We ran HSE06 on substitutional cadmium on the silver site in orthorhombic Pd5Au2Ag (space group No. 55) (sublattice concentration 1/4) and found that its N(E) within ~0.4 eV of E_F is 0.551 states/eV per atom.
When a neutral missing scandium atom in hexagonal Mg3Sc3Rh2 (space group No. 189) (supercell size: 24 atoms) is calculated with r2SCAN-L, the N(E) within ~0.4 eV of E_F is 0.724 states/eV per atom.
When neutral antisite phosphorus on the antimony sublattice in tetragonal Sr4SbP2 (space group No. 122) (supercell size: 28 atoms) is calculated with r2SCAN, the N(E) within ~0.4 eV of E_F is 0.785 states/eV per atom.
When a neutral Ga vacancy (next to 6 Ga and 8 Rh) in ScRh4Ga3 (space group Pmmm) (32-atom cell) is calculated with HSE06, the N(E) within ~0.4 eV of E_F is 0.193 states/eV per atom.
When a neutral oxygen interstitial defect in CsCl-type ScPd (supercell size: 32 atoms) is calculated with vdW-DF2, the N(E) within ~0.4 eV of E_F is 0.764 states/eV per atom.
When orthorhombic Ca2Ag (space group No. 62) is calculated with r2SCAN+SOC, the N(E) within ~0.4 eV of E_F is 0.742 states/eV per atom.
We ran r2SCAN on Se substituting for O (next to 1 Sn) in Sr4MnSnO8 (space group P4/mmm) (1 in 16) (remark: not the ground state) and found that its N(E) within ~0.4 eV of E_F is 0.243 states/eV per atom, its spin polarisation near the Fermi level is 25.25 %, its net magnetic moment of the simulation cell (spin only) is 6.012 μ_B and its maximum local spin moment is 2.617 μ_B.
When cubic HfAuCu4 (space group No. 216) is calculated with HSE06, the N(E) within ~0.4 eV of E_F is 0.342 states/eV per atom.
We ran PBEsol on Hf substituting for Ca in Ca2CuO3 (space group Immm) (1 in 10) and found that its N(E) within ~0.4 eV of E_F is 0.217 states/eV per atom.
We ran LDA on Ag substituting for Ru in Mo3Ru (space group Pm-3n) (1 in 8) and found that its N(E) within ~0.4 eV of E_F is 1.077 states/eV per atom.
When orthorhombic HfRhAl (space group No. 62) is calculated with PBEsol, the N(E) within ~0.4 eV of E_F is 0.504 states/eV per atom.
When Ti substituting for Nb in TaNbRu4Rh2 (space group P4/mmm) (1 in 4) is calculated with r2SCAN+rVV10, the N(E) within ~0.4 eV of E_F is 0.939 states/eV per atom.
When substitutional zinc on the copper site in tetragonal ZrCuGaGe (space group No. 129) (sublattice concentration 1/8) is calculated with r2SCAN+SOC, the N(E) within ~0.4 eV of E_F is 0.461 states/eV per atom.
When tetragonal Hf4NbC5 (space group No. 87) is calculated with r2SCAN, the N(E) within ~0.4 eV of E_F is 0.194 states/eV per atom.
We ran vdW-DF-cx on substitutional tantalum on the titanium site in gamma′-TiCo3 (sublattice concentration 1/8) and found that its N(E) within ~0.4 eV of E_F is 1.350 states/eV per atom, its spin polarisation near the Fermi level is -32.60 %, its net magnetic moment of the simulation cell (spin only) is 14.59 μ_B and its maximum local spin moment is 0.773 μ_B.
We ran vdW-DF2 on substitutional tungsten on the platinum site in NiAs-type PtSn (space group No. 194) (sublattice concentration 1/16) and found that its N(E) within ~0.4 eV of E_F is 0.426 states/eV per atom.